First-principles data

formula  space group  case  method  remark  result
Ru2CoNi2Al3  R3m  -  r2SCAN  -  density of states within about 0.4 eV of the Fermi level 0.608 states/eV per atom; spin polarisation near the Fermi level -49.44 %; largest spin moment on one atom 1.991 μB
Zr6PtPd  Pm-3  -  PBEsol  -  density of states within about 0.4 eV of the Fermi level 1.111 states/eV per atom
LaNi2In  Pmma  -  vdW-DF3-opt1  -  density of states within about 0.4 eV of the Fermi level 0.663 states/eV per atom
YLuGe2  Pbcm  2/2 SL  PBEsol  -  density of states within about 0.4 eV of the Fermi level 0.485 states/eV per atom; shear modulus (Hill average) 60.45 GPa; Young's modulus (Hill average) 148.0 GPa; Poisson's ratio (Hill average) 0.224; longitudinal speed of sound in a polycrystal 4.610 km/s; transverse speed of sound in a polycrystal 2.748 km/s
scandium mononitride  P42/mnm  -  B1WC  -  median energy of the optical transitions 7.033 eV
Ti2FeRh  Fm-3m  -  MACE-MPA-0 (machine-learned potential)  -  bulk modulus 173 GPa
Sr2MnZnO2SeS  P3m1  2/2 SL  PBEsol  -  formation energy -1.78 eV/atom
YLuCr2O8  I-4m2  1/1 SL  r2SCAN  -  formation energy -2.79 eV/atom
TaWN  P4/nmm  -  PET-OMat-S (machine-learned potential)  -  bulk modulus 317 GPa
Y4C2SeS  R3m  1/1 SL  PET-OMat-S+D3(BJ) (machine-learned potential)  -  volume 19.2 Å³/atom
VSe2H  -  two-dimensional (2D) nanosheet, 180°-twisted bilayer, Se-on-H stacking  HSE06+D3  -  computed band gap 1.92 eV
Rb2AgAuC4  Pmmm  1 + 1 superlattice  r2SCAN  doubtful  hole mass (harmonic mean over directions) 0.701 m_e
Ga2AsP  Pmc21  1/1 SL  r²SCAN-L  -  volume 21.5 Å³/atom
W2SiGe3  Amm2  -  r2SCAN  -  volume 14.6 Å³/atom
IrRuO4  P21/c  1 + 1 superlattice  PBEsol+DMFT  -  largest lasting moment of a d shell in the paramagnet 0.418 μB; largest instantaneous moment of a d shell 1.594 μB; mass enhancement of the quasiparticles 1.249
Ba2Mg4Au2ZnCd  P4mm  2/2 SL  SevenNet-0 (machine-learned potential)  doubtful: it relaxed to a cell whose proportions differ from the given one's by over 8%  volume 27.4 Å³/atom
Zr3Ta3Al2  R32  -  BEEF-vdW  -  formation energy -0.10 eV/atom
CuRuAl2  P4/mmm  4/4 SL  r2SCAN  -  density of states within about 0.4 eV of the Fermi level 0.414 states/eV per atom
RuBi  Pnma  -  SevenNet-0 (machine-learned potential)  -  formation energy 0.24 eV/atom
Ti6TlInN2  P4/mmm  2/2 SL  PET-OMat-S (machine-learned potential)  -  formation energy -0.84 eV/atom
TaNbS4  P-3m1  1/1 SL  r2SCAN  -  density of states within about 0.4 eV of the Fermi level 0.489 states/eV per atom
Pt2Cu3Ag3  R-3m  1/1 SL  PBEsol  -  density of states within about 0.4 eV of the Fermi level 0.410 states/eV per atom
Rh2AlIn  Fm-3m  1 + 1 superlattice  PBEsol  -  volume 14.8 Å³/atom
TaMoIr4Co2  C2  2/2 SL  r2SCAN  -  density of states within about 0.4 eV of the Fermi level 0.650 states/eV per atom